First-principles data

crystal  symmetry  case  theory  density of states N(E) averaged over approximately E_F ± 0.4 eV [states/eV per atom]
Mg9Zr3Zn2Cu22  Cm  dopants close together  SG4  0.412